First-principles data

## Na2NbO3F (I4mm)
SevenNet-0 (machine-learned potential) results
E_form: -2.48 eV/atom

## TiSi3C4 (P3m1)
PBEsol results
V/N: 11.0 Å3/atom

## cubic V3W5 (#229), lattice parameters set to Nb3W5 values
optB86b-vdW results
electronic DOS in a window of about ±0.2 eV centered on the Fermi energy: 0.681 states/eV per atom

## cubic Y6Al2C (#225), lattice parameters set to Y6Al2O values
r2SCAN results
electron-phonon interaction constant lambda: 0.478
mean free path le of conduction electrons at 300 K: 4.066 nm

## monoclinic Mg2CdZnSe4 (#8)
MACE-MPA-0 (machine-learned potential) results
V/N: 27.1 Å3/atom

## monoclinic InGa2P2Sb (#8)
PET-OMAD-S (machine-learned potential) results
V/N: 24.3 Å3/atom

## orthorhombic Cs2MgBrClI2 (#71)
PBEsol results
isotropic shear modulus μ (Hill approximation): 5.85 GPa
Young's modulus (Voigt–Reuss–Hill average): 15.63 GPa
isotropic Poisson ratio (VRH): 0.337
polycrystalline P-wave velocity: 2.383 km s⁻¹
speed of sound (shear waves, polycrystal): 1.183 km s⁻¹

## monoclinic ordered Ta5Mo0.5W0.5 (#12), +0.75% isotropic strain within the (001) plane
r2SCAN results
remark: without LO-TO splitting
highest phonon wavenumber at q = 0 (without LO–TO splitting): 204 cm^-1

## trigonal Pb2MgS3 (#164), lattice parameters set to Pb2CdS3 values
WC results
calculated minimum direct energy gap: 0.748 eV

## rhombohedral PbSi3Ge4 (#160), -2.25% isotropic strain within the (0001) plane
optB88-vdW results
electronic DOS in a window of about ±0.2 eV centered on the Fermi energy: 0.172 states/eV per atom

## tetragonal AgIn3Sb2Te2 (#115), +1% isotropic strain within the (001) plane
PBEsol results
remark: without LO-TO splitting
highest phonon wavenumber at q = 0 (without LO–TO splitting): 175 cm^-1

## orthorhombic KNa2MgH5 (#71)
r2SCAN results
lowest optical phonon frequency at Γ (imaginary shown as negative): 109.1 cm^-1
mean high-frequency relative permittivity: 2.958
static refractive index n(0) averaged over directions: 1.720

## orthorhombic RbKPdBr4 (#47)
r2SCAN results
calculated energy band gap: 1.50 eV

## monoclinic InAlBSb3 (#8)
r2SCAN results
electronic DOS in a window of about ±0.4 eV centered on the Fermi energy: 0.080 states/eV per atom

## rhombohedral Li2Cd2PSb (#160)
revPBE0 results
calculated energy band gap: 1.06 eV

## orthorhombic Zr2CoIr3In2 (#21), +2% isotropic strain within the (010) plane
rev-vdW-DF2 results
electronic DOS in a window of about ±0.2 eV centered on the Fermi energy: 0.440 states/eV per atom